Simulation summary

BeZnSe₂ (Pna2₁), substitutional Bi on the Se site (site 1 of 2), 1/16 substitution by r²SCAN+D3(BJ) (remark: doubtful: it includes the strain energy of another functional's geometry) → energy of substitution 3.78 eV
LaRhNiSi₂(100) surface (P4/nmm), 8.2-Å-thick slab by DFT-HSE06 → density of states within about 0.2 eV of the Fermi energy 0.421 states/eV per atom
HfWTi₃C₅ (R3m), neutral antisite Ti on the Hf sublattice, simulation box of 40 atoms by DFT-PBEsol → density of states within about 0.4 eV of the Fermi energy 0.258 states/eV per atom
Ca₆ZnGa(100) surface (I4/mmm), 7.8-Å-thick slab by DFT (LDA) → work function φ 2.91 eV
6H-perovskite Ba₃LaRu₂O₉ by DFT-r2SCAN → lattice parameter along the a axis 5.955 Å, unit-cell edge length c 14.94 Å [experiment: a = 5.958, c = 15.006 Å (6H perovskite)]
Lu₂BiO₂(101) surface (I4/mmm), 3.6-Å-thick slab by HSEsol → work function φ 3.82 eV
ZrTaC₂ (R3̄m), neutral interstitial B atom, supercell size: 32 atoms, reference: pure elements by OFR2 (remark: doubtful: it includes the strain energy of another functional's geometry) → E_form 3.13 eV
Cs₂RhF₄Cl₂(100) surface (I4/mmm), 6.9-Å-thick slab by WC → net magnetization 0.11 Bohr magnetons per atom
aluminum orthoniobate (AlNbO₄) (P2₁2₁2), (010) slab, 4.9-Å-thick slab by DFT-HSE06 → specific surface energy 1.02 J/m²
GdVO4 (I41/amd), Hf substituting for Gd, 1 in 6 by DFT-r2SCAN → total magnetic moment per cell 36 μ_B, largest local magnetic moment (spin contribution) 6.938 μ_B
Hf₂Pd₃Ag (P4mm), neutral antisite Hf on the Pd sublattice (next to 1 Ag, 5 Hf and 4 Pd), simulation box of 24 atoms by DFT-HSE06 → density of states within about 0.4 eV of the Fermi energy 0.380 states/eV per atom
TiNi₂Te₃ (P2₁/m), substitutional Nb on the Ti site, 1/4 substitution by rVV10 → density of states within about 0.4 eV of the Fermi energy 0.816 states/eV per atom